Formula	Space group	Case	Theory	Remark	Result
NaInSi2O6	C2/c	-	r2SCAN	doubtful: it includes the strain energy of another functional's geometry	enthalpy of formation -2.66 eV per atom
Al2GaNP2	P3m1	(11-20) surface, 7.3 Å film	PBE+D4	doubtful: it includes the strain energy of another functional's geometry	specific surface energy 0.84 J/m^2
In8SeS5	P2/m	-	LDA	-	mean nearest-neighbour (NN) distance of selenium for a coordination number of 3 2.698 angstrom; mean nearest-neighbour (NN) distance of sulfur for a coordination number of 3 2.584 angstrom
TiNbAl₆	No. 12	(010) surface, 5.8 Å thin film	PET-OMAD-S (machine-learned potential)	-	specific surface energy 1.98 J/m^2